1. tetragonal SrZrAs (space group I4/mmm): r2SCAN+rVV10 mean atomic volume 25.7 Å³/atom
2. MgCu2-type BaPt2: DFT-r2SCAN mean atomic volume 21.2 Å³/atom
3. rhombohedral Nb2BiH2Te (space group R3m): DFT-PBE mean atomic volume 19.0 Å³/atom
4. LaAgNb4O12 (space group P2): DFT-PBEsol mean atomic volume 13.2 Å³/atom